r2SCAN run on Mn4Ni15Zn (P4/mmm, tetragonal) finished: magnetic moment = 1.17 μB per atom
r2SCAN run on NdOs4As12 (Im-3) finished: ε_2 at 3 eV excluding the intraband (Drude) term = 18, ε_2 at 5 eV excluding the intraband (Drude) term = 16
r2SCAN run on SrYCu2 (Amm2, orthorhombic) finished: electron occupation of the 4d subshell per yttrium atom = 2.2, occupied Y 4d band center relative to the Fermi level = -1.71 eV, electron occupation of the 3d subshell per copper atom = 9.8, occupied Cu 3d band center relative to the Fermi level = -3.18 eV
r2SCAN run on Ba2Pt6AlP (R-3m) finished: N(E_F) = 0.31 per eV per atom
r2SCAN run on MgFeRh (P4/nmm, tetragonal) finished: σ_abs/V for a small spherical nanoparticle in water at λ = 400–700 nm = 13 μm²/μm³, σ_abs/V for a small spherical nanoparticle in water at λ = 700–1350 nm = 4.9 μm²/μm³
r2SCAN+rVV10 shifted to the HSE06 gap run on Al2GeTe (I-42d, tetragonal) finished: refractive index for 589 nm light polarised normal to the c axis = 3.62, c-axis refractive index at 589 nm = 3.60
r2SCAN+rVV10 run on Cd(BF4)Br (C2/m, monoclinic) finished: atomic volume = 16.1 Å³ per atom
r2SCAN run on Nb3CS3 (P21/m, monoclinic) finished: C44 = 60.6 GPa, C55 = 59.4 GPa, C66 = 82.7 GPa, C15 = -0.9 GPa, C25 = -2.7 GPa, C35 = 1.4 GPa